Simulation summary

Within r2SCAN on r2SCAN+rVV10 geometries, one H2 molecule in porous OSG (SiCOH) network of composition Si₂₇C₁₈O₄₅H₅₄ with three Si atoms for every two methyl groups (site of lowest insertion energy in one supercell, nearest atom of the unperturbed glass 3.03 Å from its center, tightest contact H–O 2.82 Å) (remark: not checked against measurements; the glass is a bond-switching model) is found to have a solution energy (from the free gas, negative if bound) of -0.03 eV.
Within r2SCAN, a fluorine interstitial defect (Fᵢ) in tetragonal Al3 Ti1 [I4/mmm, tetragonal] (F absorbed from F₂ gas into its preferred site, coordinated to 2 Al and 1 Ti) (remark: not checked against measurements) is found to have a solution energy (without zero-point energy) of -1.44 eV and a solution energy (with zero-point energy) of -1.41 eV.
O trapped at a vacancy in hexagonal Co [P6₃/mmc, hexagonal] (FM, O with 5 Co neighbors, vacancy formation energy included, O chemical potential from H₂O/H₂) was studied in PBEsol on rescaled RPBE geometries (remark: not checked against measurements), where its solution energy (without zero-point energy) equals 3.48 eV and its solution energy (with zero-point energy from RPBE) equals 3.25 eV.
Within RPBE on r2SCAN geometries, an excess Ru atom in non-crystalline Ru₇₂B₂₈ (seeded in the largest open-volume sites and relaxed, site-averaged) (remark: not checked against measurements; a learned potential made the glass) is found to have a solution energy (against bulk Ru) of 0.78 eV.
Within r2SCAN, an oxygen interstitial defect (Oᵢ) in cubic W [Pm3̄n, cubic] (energetically preferred site, O with 5 neighboring W, referenced to O₂ gas) (remark: this method missed its lab check on heats of solution) is found to have a solution energy (without zero-point energy) of -0.36 eV and a solution energy (with zero-point energy) of -0.30 eV.
One He atom in amorphous SiO₂ network averaging 1/6 OH group per Si atom (model stoichiometry Si₃₆O₇₅H₆) (at one cell's lowest site, centred 3.2 Å from the nearest atom of the undisturbed glass, closest contacts He to O 3.20 Å and He to O 3.35 Å) was studied in r2SCAN on r2SCAN+rVV10 geometries (remark: not checked against measurements; the glass is a bond-switching model), where its solution energy (from the free gas, negative if bound) equals -0.01 eV.
O trapped at a vacancy of Ru in Ru2Al3 [I4/mmm] (O next to 5 Al, including the vacancy's formation, O taken from H2O with release of H2, removed Ru referred to the pure element) was studied in r2SCAN (remark: not checked against measurements), where its solution energy (without zero-point energy) equals 1.30 eV and its solution energy (with zero-point energy) equals 1.07 eV.
Gold on the aluminum site (Au_Al) in cubic Al1 Ni1 [Pm3̄m, cubic] (chemical potentials bounded by the elemental phases or spontaneous vacancy formation, competing compounds not considered) was studied in r2SCAN (remark: not checked against measurements), where its solution energy (Ni-rich, Au from bulk Au) equals 0.17 eV and its solution energy (Al-rich, Au from bulk Au) equals 1.23 eV.
One N2 molecule in amorphous Ta2O5 (at one cell's lowest site, centred 3.24 Å from the nearest atom of the undisturbed glass, closest contact N to O 2.96 Å) was studied in rev-vdW-DF2 on r2SCAN+rVV10 geometries (remark: not checked against measurements; a learned potential made the glass), where its solution energy (from the free gas, negative if bound) equals -0.30 eV.
One NH3 molecule in hydrogenated amorphous silicon carbide (SiC:H) with 42% H (modelled as Si40C44H60) (at one cell's lowest site, centred 2.42 Å from the nearest atom of the undisturbed glass, closest contact H to H 1.77 Å) was studied in rev-vdW-DF2 on r2SCAN+rVV10 geometries (remark: not checked against measurements; the glass is a bond-switching model), where its solution energy (from the free gas, negative if bound) equals -0.32 eV.
Within RPBE on rescaled r2SCAN geometries, F trapped at a vacancy of Ta in hexagonal N1 Ta1 [P6̄2m, hexagonal] (minimum-energy V_Ta site, F neighbors: 3 Ta + 6 N, incl. E_f(V_Ta), μ_F from HF consumed and H₂ formed, μ_Ta from elemental Ta) (remark: not checked against measurements) is found to have a solution energy (without zero-point energy) of 2.95 eV and a solution energy (with zero-point energy from r2SCAN) of 2.93 eV.
Within HSE06 on r2SCAN geometries, one Bi interstitial in carbon-doped oxide (SiCOH) with one in four bridges being CH₂ (charge q = -1, EF − E_VBM = Eg/2, mean of the per-cell minimum-energy sites) (remark: not checked against measurements; the glass is a bond-switching model) is found to have a solution energy (against a free Bi atom) of 1.82 eV.
Cobalt on the carbon site (Co_C) in cubic C1 Nb1 [Fm3̄m, cubic] (chemical potentials bounded by the elemental phases or spontaneous vacancy formation, competing compounds not considered) was studied in r2SCAN (remark: not checked against measurements), where its solution energy (Nb-rich, Co from bulk Co) equals 2.73 eV and its solution energy (C-rich, Co from bulk Co) equals 2.79 eV.
Aluminum on the nitrogen site (Al_N) in cubic N1 W1 [Pm3̄m, cubic] (chemical potentials bounded by the elemental phases or spontaneous vacancy formation, competing compounds not considered) was studied in r2SCAN (remark: not checked against measurements), where its solution energy (W-rich, Al from bulk Al) equals 0.19 eV and its solution energy (N-rich, Al from bulk Al) equals 1.15 eV.
Within PBE0-D3(BJ) on r2SCAN+rVV10 geometries, one CO2 molecule in a-Si:H with 10 at.% H (H₁₂Si₁₀₈ model) (site of lowest insertion energy in one supercell, nearest atom of the unperturbed glass 2.16 Å from its center, tightest contact C–H 2.29 Å) (remark: not checked against measurements; a learned potential made the glass; for the intact gas, which may also react with the glass) is found to have a solution energy (from the free gas, negative if bound) of -0.16 eV.
Within r2SCAN, an extra Cu atom in borosilicate glass with four B to 15 Si (charge 0, mean over cells' lowest sites) (remark: not checked against measurements; the glass is a bond-switching model) is found to have a solution energy (against bulk Cu) of 3.52 eV and a solution energy (against a free Cu atom) of -0.38 eV.
Co on B's site in NbB2 [P6/mmm] was studied in PBEsol on r2SCAN geometries (remark: not checked against measurements), where its solution energy (against bulk Co and bulk B) equals 0.11 eV.
Within DD-PBE0 on r2SCAN geometries, an excess Mo atom in a SiC:H dielectric with 42% H (total cell charge 0, mean over cells of the lowest-energy site) (remark: not checked against measurements; the glass is a bond-switching model) is found to have a solution energy (against a free Mo atom) of -2.73 eV.
Ru on N's site in Ta4N3 [I4/mmm] (an ordered alloy, the lowest of the inequivalent sites) was studied in optB86b-vdW on r2SCAN geometries (remark: not checked against measurements), where its solution energy (against bulk Ru and N2) equals 7.80 eV.
Within PBEsol on r2SCAN geometries, a silicon interstitial defect (Siᵢ) in tetragonal Mo2 N1 [I4₁/amd, tetragonal] (remark: not checked against measurements; the host's order may not be its lowest; the perfect host can distort, which makes this less sure; a lower, rearranged form of the interstitial may be missing; a lower, disordered structure isn't counted) is found to have a solution energy (against bulk Si) of 3.36 eV.
Within RPBE on r2SCAN geometries, gold on the silicon site (Au_Si) in cubic Co1 Si2 [Fm3̄m, cubic] (chemical potentials bounded by the elemental phases or spontaneous vacancy formation, competing compounds not considered) (remark: not checked against measurements) is found to have a solution energy (Co-rich, Au from bulk Au) of 1.45 eV and a solution energy (Si-rich, Au from bulk Au) of 2.07 eV.
an extra Zn atom in amorphous WN (relaxed from the largest voids, mean over sites) was studied in PBEsol on r2SCAN geometries (remark: not checked against measurements; a learned potential made the glass; the glass settled further at some sites), where its solution energy (against bulk Zn) equals 0.75 eV.
Within DD-PBE0 on r2SCAN geometries, one Li interstitial in porous carbon-doped oxide (SiCOH) with a methyl-to-Si ratio of 2/3 (total cell charge 0, mean over cells of the lowest-energy site) (remark: not checked against measurements; the glass is a bond-switching model) is found to have a solution energy (against a free Li atom) of -0.38 eV.
Within PBEsol on rescaled r2SCAN geometries, a bromine interstitial defect (Brᵢ) in orthorhombic Si2 Ti1 [Fddd, orthorhombic] (most stable configuration, Br on the site of a displaced Si atom, 5 Ti and 10 Si neighboring Br, host Si left off lattice positions, relative to Br₂ gas) (remark: not checked against measurements) is found to have a solution energy (without zero-point energy) of 3.86 eV and a solution energy (with zero-point energy from r2SCAN) of 3.88 eV.